## conversion of Ru(CH3CH(CH2)CH3)Cl(CO)3* + H* to RuCl(CO)3* + CH3CH(CH3)CH3* over the Al-terminated (100) surface of RuAl
harmonic transition-state theory on rev-vdW-DF2 results
remark: this method missed its lab check on barriers
log10 of the forward rate coefficient in s⁻¹ per surface site at 200 °C, for unit coverages of the reactants: -3.0
log10 of the forward rate coefficient in s⁻¹ per surface site at 300 °C, for unit coverages of the reactants: -0.2
log10 of the forward rate coefficient in s⁻¹ per surface site at 400 °C, for unit coverages of the reactants: 1.9
log10 of the backward rate constant in site⁻¹ s⁻¹ at 300 °C and unit coverages: -8.6

## Al(CH3)Cl(a) → Al(CH3)(a) + Cl(a) on the Co(0001) facet
harmonic transition-state theory on r²SCAN+rVV10//rev-vdW-DF2 results
remark: the same calculation in rev-vdW-DF2 missed its lab check on barriers
base-10 logarithm of the forward reaction rate constant in s⁻¹ at 200 °C: 12.1
base-10 logarithm of the forward reaction rate constant in s⁻¹ at 300 °C: 12.1
base-10 logarithm of the forward reaction rate constant in s⁻¹ at 400 °C: 12.1
log10 of the backward rate constant in site⁻¹ s⁻¹ at 300 °C and unit coverages: 8.5

## the reaction Ti(CH3)2Cp2* → Ti(cyclo[CCHCHCHCH])(CH3)2(Cp)* + H* on Si-terminated TiSi(210) (axes b < c < a)
harmonic transition-state theory on RPBE//rev-vdW-DF2 results
remark: the reactant is unbound in this method, so this means little
base-10 logarithm of the forward reaction rate constant in s⁻¹ at 200 °C: -0.4
base-10 logarithm of the forward reaction rate constant in s⁻¹ at 300 °C: 1.9
base-10 logarithm of the forward reaction rate constant in s⁻¹ at 400 °C: 3.5

## process Mo(NH)F3(a) → Mo(HF)NF2(a) on a β-Mo2N(001) slab terminated by Mo/N
harmonic transition-state theory on r²SCAN+rVV10//rev-vdW-DF2 results
remark: the same calculation in rev-vdW-DF2 missed its lab check on barriers
base-10 logarithm of the forward reaction rate constant in s⁻¹ at 200 °C: -9.5
base-10 logarithm of the forward reaction rate constant in s⁻¹ at 300 °C: -5.5
base-10 logarithm of the forward reaction rate constant in s⁻¹ at 400 °C: -2.7
log10(k_−1/s⁻¹), reverse step, T = 300 °C: 10.2

## elementary step CCHCHCHC* + O* → CCHCHCC* + OH* on Mo(110)
harmonic transition-state theory on r²SCAN+rVV10//rev-vdW-DF2 results
remark: the same calculation in rev-vdW-DF2 missed its lab check on barriers
log10 of the forward rate coefficient in s⁻¹ per surface site at 200 °C, for unit coverages of the reactants: -4.5
log10 of the forward rate coefficient in s⁻¹ per surface site at 300 °C, for unit coverages of the reactants: -1.4
log10 of the forward rate coefficient in s⁻¹ per surface site at 400 °C, for unit coverages of the reactants: 0.7
log10 of the backward rate constant in site⁻¹ s⁻¹ at 300 °C and unit coverages: 4.3

## reaction Ru(cymene)(tmm)* → Ru(cyclo[C(C(CH3)2)CHCHC(CH3)CHCH])(tmm)* + H* on Ru(0001) precovered with 5.0 H per nm², 1.59 nm² cell, cymene: p-cymene, tmm: trimethylenemethane
harmonic transition-state theory on RPBE//rev-vdW-DF2 results
remark: the search may have missed a lower arrangement of the layer; may be too fast, as any rise to the separated fragments isn't counted; the reactant is unbound in this method, so this means little
base-10 logarithm of the forward reaction rate constant in s⁻¹ at 200 °C: 10.3
base-10 logarithm of the forward reaction rate constant in s⁻¹ at 300 °C: 10.8
base-10 logarithm of the forward reaction rate constant in s⁻¹ at 400 °C: 11.1

## formation of SiOC(CH3)(CHC(CH3)(O))* and Cl* from SiClOC(CH3)(CHC(CH3)(O))* on MnP-structured RhSi(011) terminated by Si atoms (axes chosen so that b < a < c)
harmonic transition-state theory on optB88-vdW//rev-vdW-DF2 results
remark: the same calculation in rev-vdW-DF2 missed its lab check on barriers
base-10 logarithm of the forward reaction rate constant in s⁻¹ at 200 °C: 8.0
base-10 logarithm of the forward reaction rate constant in s⁻¹ at 300 °C: 8.8
base-10 logarithm of the forward reaction rate constant in s⁻¹ at 400 °C: 9.4
log10 of the backward rate constant in site⁻¹ s⁻¹ at 300 °C and unit coverages: 11.9

## loss of one H atom from adsorbed CH3NH2 to the surface, forming CH2NH2* and H*, on Si-terminated Mo3Si(110)
harmonic transition-state theory on optB88-vdW//rev-vdW-DF2 results
remark: the same calculation in rev-vdW-DF2 missed its lab check on barriers
base-10 logarithm of the forward reaction rate constant in s⁻¹ at 200 °C: -2.5
base-10 logarithm of the forward reaction rate constant in s⁻¹ at 300 °C: 0.1
base-10 logarithm of the forward reaction rate constant in s⁻¹ at 400 °C: 1.9
log10 of the backward rate constant in site⁻¹ s⁻¹ at 300 °C and unit coverages: 3.9
log10 of the reactive sticking coefficient at 300 °C: -6.3

## MoO(OH)Br2* → MoO2Br2* + H* on the Si-terminated tetragonal MoSi2(112) surface
harmonic transition-state theory on rev-vdW-DF2 results
remark: this method missed its lab check on barriers; the surface itself rearranges; the saddle is mainly another motion than the bond's breaking; further bonds break past the saddle
base-10 logarithm of the forward reaction rate constant in s⁻¹ at 200 °C: 3.0
base-10 logarithm of the forward reaction rate constant in s⁻¹ at 300 °C: 4.7
base-10 logarithm of the forward reaction rate constant in s⁻¹ at 400 °C: 6.0
log10 of the backward rate constant in site⁻¹ s⁻¹ at 300 °C and unit coverages: 2.2

## reaction Ni(CH2CHCH2)(Cp)* → Ni(cyclo[CCHCHCHCH])(CH2CHCH2)* + H* on Ni(111)
harmonic transition-state theory on r²SCAN+rVV10//rev-vdW-DF2 results
remark: the same calculation in rev-vdW-DF2 missed its lab check on barriers
base-10 logarithm of the forward reaction rate constant in s⁻¹ at 200 °C: 8.6
base-10 logarithm of the forward reaction rate constant in s⁻¹ at 300 °C: 9.4
base-10 logarithm of the forward reaction rate constant in s⁻¹ at 400 °C: 9.9
log10 of the backward rate constant in site⁻¹ s⁻¹ at 300 °C and unit coverages: -6.6
log10 of the reactive sticking coefficient at 300 °C: 0.0

## reaction Hf(N(CH3)2)(NH2)* → Hf(N(CH3)2)* + NH2* on Hf/N-terminated HfN(100)
harmonic transition-state theory on RPBE//rev-vdW-DF2 results
remark: the program warned about an electronic state
base-10 logarithm of the forward reaction rate constant in s⁻¹ at 200 °C: -2.2
base-10 logarithm of the forward reaction rate constant in s⁻¹ at 300 °C: 0.4
base-10 logarithm of the forward reaction rate constant in s⁻¹ at 400 °C: 2.2
log10 of the backward rate constant in site⁻¹ s⁻¹ at 300 °C and unit coverages: 12.6

## the reaction cyclo[CCCHCHCH]* → CCHCHCHC* on Al/Co-terminated CoAl(110)
harmonic transition-state theory on rev-vdW-DF2 results
remark: this method missed its lab check on barriers
base-10 logarithm of the forward reaction rate constant in s⁻¹ at 200 °C: 8.0
base-10 logarithm of the forward reaction rate constant in s⁻¹ at 300 °C: 8.8
base-10 logarithm of the forward reaction rate constant in s⁻¹ at 400 °C: 9.5
log10(k_−1/s⁻¹), reverse step, T = 300 °C: -1.6

## loss of one H atom from adsorbed SiH2 to the surface, forming SiH* and H*, on Si-terminated NbSi2(10-12)
harmonic transition-state theory on optB88-vdW//rev-vdW-DF2 results
remark: the same calculation in rev-vdW-DF2 missed its lab check on barriers
base-10 logarithm of the forward reaction rate constant in s⁻¹ at 200 °C: 13.0
base-10 logarithm of the forward reaction rate constant in s⁻¹ at 300 °C: 13.1
base-10 logarithm of the forward reaction rate constant in s⁻¹ at 400 °C: 13.1
log10 of the backward rate constant in site⁻¹ s⁻¹ at 300 °C and unit coverages: 9.6

## loss of one F atom from adsorbed SiFI2 to the Co/Si-terminated CoSi(100) surface, leaving SiI2* and F*
harmonic transition-state theory on optB88-vdW//rev-vdW-DF2 results
remark: the same calculation in rev-vdW-DF2 missed its lab check on barriers
base-10 logarithm of the forward reaction rate constant in s⁻¹ at 200 °C: -4.9
base-10 logarithm of the forward reaction rate constant in s⁻¹ at 300 °C: -1.7
base-10 logarithm of the forward reaction rate constant in s⁻¹ at 400 °C: 0.5
log10 of the backward rate constant in site⁻¹ s⁻¹ at 300 °C and unit coverages: 0.2

## the reaction cyclo[C(CH3)CH2CH2CHCH]* → MeCpH* + H* on Rh(111), MeCpH: 1-methylcyclopentadiene
harmonic transition-state theory on RPBE//rev-vdW-DF2 results
remark: the saddle is mainly another motion than the bond's breaking
base-10 logarithm of the forward reaction rate constant in s⁻¹ at 200 °C: 8.6
base-10 logarithm of the forward reaction rate constant in s⁻¹ at 300 °C: 9.3
base-10 logarithm of the forward reaction rate constant in s⁻¹ at 400 °C: 9.8
log10 of the backward rate constant in site⁻¹ s⁻¹ at 300 °C and unit coverages: 6.0

## loss of one H atom from adsorbed AlHI2 to the Al/Sc-terminated Al3Sc(111) surface, leaving AlI2* and H*
harmonic transition-state theory on rev-vdW-DF2 results
remark: this method missed its lab check on barriers
base-10 logarithm of the forward reaction rate constant in s⁻¹ at 200 °C: 10.1
base-10 logarithm of the forward reaction rate constant in s⁻¹ at 300 °C: 10.6
base-10 logarithm of the forward reaction rate constant in s⁻¹ at 400 °C: 11.0
log10 of the backward rate constant in site⁻¹ s⁻¹ at 300 °C and unit coverages: 9.5
log10 of the reactive sticking coefficient at 300 °C: 0.0

## reaction Ti(CH3CH(CH3)O)* → Ti(CH3C(CH3)O)* + H* on Si-terminated C54-TiSi2(111)
harmonic transition-state theory on optB88-vdW//rev-vdW-DF2 results
remark: the same calculation in rev-vdW-DF2 missed its lab check on barriers; the barrier may be too low, as DFT didn't follow the whole path; the saddle is mainly another motion than the bond's breaking
base-10 logarithm of the forward reaction rate constant in s⁻¹ at 200 °C: 2.2
base-10 logarithm of the forward reaction rate constant in s⁻¹ at 300 °C: 4.1
base-10 logarithm of the forward reaction rate constant in s⁻¹ at 400 °C: 5.4
log10 of the backward rate constant in site⁻¹ s⁻¹ at 300 °C and unit coverages: 9.0

## reaction cyclo[CH2CHCHCHCHCH]* → C6H6* + H* on Al-terminated Al3Ti(110)
harmonic transition-state theory on optB88-vdW//rev-vdW-DF2 results
remark: the same calculation in rev-vdW-DF2 missed its lab check on barriers
base-10 logarithm of the forward reaction rate constant in s⁻¹ at 200 °C: 7.0
base-10 logarithm of the forward reaction rate constant in s⁻¹ at 300 °C: 8.2
base-10 logarithm of the forward reaction rate constant in s⁻¹ at 400 °C: 9.1
log10 of the backward rate constant in site⁻¹ s⁻¹ at 300 °C and unit coverages: 3.1

## Ir(111) surface reaction step IrCl3(s) + Si(CH3)3(s) → IrCl2(s) + SiCl(CH3)3(s), with (s) denoting an adsorbed surface species
harmonic transition-state theory on optB88-vdW//rev-vdW-DF2 results
remark: the same calculation in rev-vdW-DF2 missed its lab check on barriers
log10 of the forward rate coefficient in s⁻¹ per surface site at 200 °C, for unit coverages of the reactants: -2.3
log10 of the forward rate coefficient in s⁻¹ per surface site at 300 °C, for unit coverages of the reactants: 0.4
log10 of the forward rate coefficient in s⁻¹ per surface site at 400 °C, for unit coverages of the reactants: 2.3

## dissociation of adsorbed cyclo[CH(SiI2)CHCHCHCH] into adsorbed Cp and adsorbed SiI2 on Ru/Si-terminated CsCl-type RuSi(110)
harmonic transition-state theory on rev-vdW-DF2 results
remark: this method missed its lab check on barriers
base-10 logarithm of the forward reaction rate constant in s⁻¹ at 200 °C: 4.6
base-10 logarithm of the forward reaction rate constant in s⁻¹ at 300 °C: 6.3
base-10 logarithm of the forward reaction rate constant in s⁻¹ at 400 °C: 7.5
log10 of the backward rate constant in site⁻¹ s⁻¹ at 300 °C and unit coverages: 9.7

## Ta(NH3)I5* dissociation to Ta(NH3)I4* + I* over ε-TaN(10-11) with N termination
harmonic transition-state theory on rev-vdW-DF2 results
remark: this method missed its lab check on barriers
base-10 logarithm of the forward reaction rate constant in s⁻¹ at 200 °C: 11.9
base-10 logarithm of the forward reaction rate constant in s⁻¹ at 300 °C: 11.9
base-10 logarithm of the forward reaction rate constant in s⁻¹ at 400 °C: 12.0
log10 of the backward rate constant in site⁻¹ s⁻¹ at 300 °C and unit coverages: -18.1

## the reaction NiH(tmeda)Cl* + H* → Ni(tmeda)Cl* + H2* on Al/Ni-terminated NiAl(110), tmeda: tetramethylethylenediamine
harmonic transition-state theory on RPBE//rev-vdW-DF2 results
remark: only an estimate, as no saddle converged; further bonds break past the saddle
log10 of the forward rate coefficient in s⁻¹ per surface site at 200 °C, for unit coverages of the reactants: 2.0
log10 of the forward rate coefficient in s⁻¹ per surface site at 300 °C, for unit coverages of the reactants: 4.2
log10 of the forward rate coefficient in s⁻¹ per surface site at 400 °C, for unit coverages of the reactants: 5.7
log10 of the backward rate constant in site⁻¹ s⁻¹ at 300 °C and unit coverages: 6.5

## dissociation of adsorbed CH2OH to adsorbed CHOH and H on Sc/Si-terminated ScSi(010) (unit cell with c < a < b)
harmonic transition-state theory on r²SCAN+rVV10//rev-vdW-DF2 results
remark: the same calculation in rev-vdW-DF2 missed its lab check on barriers
base-10 logarithm of the forward reaction rate constant in s⁻¹ at 200 °C: -5.3
base-10 logarithm of the forward reaction rate constant in s⁻¹ at 300 °C: -2.2
base-10 logarithm of the forward reaction rate constant in s⁻¹ at 400 °C: 0.0
log10 of the backward rate constant in site⁻¹ s⁻¹ at 300 °C and unit coverages: 4.0

## the reaction CHCC* → CCC* + H* on Al-terminated Al3Ta(110)
harmonic transition-state theory on RPBE//rev-vdW-DF2 results
base-10 logarithm of the forward reaction rate constant in s⁻¹ at 200 °C: -5.6
base-10 logarithm of the forward reaction rate constant in s⁻¹ at 300 °C: -2.2
base-10 logarithm of the forward reaction rate constant in s⁻¹ at 400 °C: 0.1
log10 of the backward rate constant in site⁻¹ s⁻¹ at 300 °C and unit coverages: 1.8

## SiH2N(CH3)2* → SiHN(CH3)2* + H* on the Si-terminated tetragonal WSi2(112) surface
harmonic transition-state theory on r²SCAN+rVV10//rev-vdW-DF2 results
remark: the same calculation in rev-vdW-DF2 missed its lab check on barriers
base-10 logarithm of the forward reaction rate constant in s⁻¹ at 200 °C: 8.4
base-10 logarithm of the forward reaction rate constant in s⁻¹ at 300 °C: 9.2
base-10 logarithm of the forward reaction rate constant in s⁻¹ at 400 °C: 9.8

## the reaction Al(CH3)3* + RhCl(CO)2* → Al(CH3)3Cl* + Rh(CO)2* on Al/Rh-terminated RhAl(110)
harmonic transition-state theory on RPBE//rev-vdW-DF2 results
log10 of the forward rate coefficient in s⁻¹ per surface site at 200 °C, for unit coverages of the reactants: 8.6
log10 of the forward rate coefficient in s⁻¹ per surface site at 300 °C, for unit coverages of the reactants: 9.4
log10 of the forward rate coefficient in s⁻¹ per surface site at 400 °C, for unit coverages of the reactants: 9.9

## reaction CH2C* → CH2* + C* on Si-terminated ZrSi2(021) (axes c < a < b)
harmonic transition-state theory on rev-vdW-DF2 results
remark: this method missed its lab check on barriers
base-10 logarithm of the forward reaction rate constant in s⁻¹ at 200 °C: -1.6
base-10 logarithm of the forward reaction rate constant in s⁻¹ at 300 °C: 0.9
base-10 logarithm of the forward reaction rate constant in s⁻¹ at 400 °C: 2.7
log10 of the backward rate constant in site⁻¹ s⁻¹ at 300 °C and unit coverages: -2.6

## surface reaction Al(C2H5)2F* → Al(C2H5)2* + F* on the Al-terminated γ-TiAl(110) surface
harmonic transition-state theory on r²SCAN+rVV10//rev-vdW-DF2 results
remark: the same calculation in rev-vdW-DF2 missed its lab check on barriers; the slab's lower magnetic state isn't used; a reactant or product has no intact minimum
base-10 logarithm of the forward reaction rate constant in s⁻¹ at 200 °C: 6.8
base-10 logarithm of the forward reaction rate constant in s⁻¹ at 300 °C: 7.9
base-10 logarithm of the forward reaction rate constant in s⁻¹ at 400 °C: 8.7
log10 of the reactive sticking coefficient at 300 °C: 0.0

## the reaction TiCpNCl2* → TiCpCl2* + N* on N/Ti-terminated TiN(100)
harmonic transition-state theory on optB88-vdW//rev-vdW-DF2 results
remark: the same calculation in rev-vdW-DF2 missed its lab check on barriers; DFT didn't follow the whole path
base-10 logarithm of the forward reaction rate constant in s⁻¹ at 200 °C: -10.3
base-10 logarithm of the forward reaction rate constant in s⁻¹ at 300 °C: -6.5
base-10 logarithm of the forward reaction rate constant in s⁻¹ at 400 °C: -3.9
log10 of the backward rate constant in site⁻¹ s⁻¹ at 300 °C and unit coverages: 8.9

## the reaction Si2Cl6* → 2 SiCl3* on Si-terminated PtSi(011) (axes b < a < c)
harmonic transition-state theory on rev-vdW-DF2 results
remark: this method missed its lab check on barriers; DFT didn't follow the whole path
base-10 logarithm of the forward reaction rate constant in s⁻¹ at 200 °C: 7.7
base-10 logarithm of the forward reaction rate constant in s⁻¹ at 300 °C: 8.5
base-10 logarithm of the forward reaction rate constant in s⁻¹ at 400 °C: 9.1
log10 of the backward rate constant in site⁻¹ s⁻¹ at 300 °C and unit coverages: -6.5
log10 of the reactive sticking coefficient at 300 °C: -4.4

## reaction Ni(tmeda)Cl* → NiCl* + tmeda* on Si-terminated NiSi2(111), tmeda: tetramethylethylenediamine
harmonic transition-state theory on RPBE//rev-vdW-DF2 results
remark: the barrier may be far too high, as the path may not begin at the reactant's lowest pose
base-10 logarithm of the forward reaction rate constant in s⁻¹ at 200 °C: 4.8
base-10 logarithm of the forward reaction rate constant in s⁻¹ at 300 °C: 6.2
base-10 logarithm of the forward reaction rate constant in s⁻¹ at 400 °C: 7.2
log10 of the backward rate constant in site⁻¹ s⁻¹ at 300 °C and unit coverages: 5.8

## cyclo[C(CH2CH3)(SiI3)CHCHCHCH]* + * → cyclo[C(CH2CH3)(SiI2)CHCHCHCH]* + I* on NiSi(111) (Ni/Si-terminated)
harmonic transition-state theory on RPBE//rev-vdW-DF2 results
remark: the barrier may be too low, as DFT didn't follow the whole path
base-10 logarithm of the forward reaction rate constant in s⁻¹ at 200 °C: 6.5
base-10 logarithm of the forward reaction rate constant in s⁻¹ at 300 °C: 7.8
base-10 logarithm of the forward reaction rate constant in s⁻¹ at 400 °C: 8.7
log10 of the backward rate constant in site⁻¹ s⁻¹ at 300 °C and unit coverages: -3.9
log10 of the reactive sticking coefficient at 300 °C: -12.4